First-principles data

Task: estimate the HSE12s result for HfSi2TaW2 (Fmm2, #42).
Answer: N(E) within ~0.2 eV of EF 0.574 states/eV per atom

Task: estimate the WC result for Al2Pd (Fm-3m, #225).
Answer: N(E) within ~0.2 eV of EF 0.386 states/eV per atom and mean Fermi speed 10.58 10⁵ m/s

Task: estimate the optB88-vdW result for beta-Ge2Mo (I4/mmm, #139).
Answer: N(E) within ~0.2 eV of EF 0.282 states/eV per atom and mean Fermi speed 3.683 10⁵ m/s

Q: What does SOGGA give for AlCuHfNi (P63mc, #186)?
A: The N(E) within ~0.2 eV of EF is 0.561 states/eV per atom.

Task: estimate the DFT-LDA result for GaIr2Ti (Fm-3m, #225) (in the MnIr2Ga lattice).
Answer: N(E) within ~0.2 eV of EF 1.296 states/eV per atom and mean Fermi speed 1.916 10⁵ m/s

Task: estimate the HSE06 hybrid DFT result for MnNiPdSe6 (P312) (remark: not the ground state).
Answer: N(E) within ~0.2 eV of EF 0.230 states/eV per atom, spin polarization around the Fermi energy 65.66 % and largest local magnetic moment (spin contribution) 3.664 μB

Q: What does r2SCAN meta-GGA give for Zr6GaSi (Pm-3)?
A: The N(E) within ~0.2 eV of EF is 1.176 states/eV per atom.

Task: estimate the WC+SOC result for ordered Si0.5Ge0.125Sn0.375 (Cmm2, #35) ((001) biaxial strain, ε∥ = +4.5%, ε⊥ = 0).
Answer: N(E) within ~0.2 eV of EF 0.053 states/eV per atom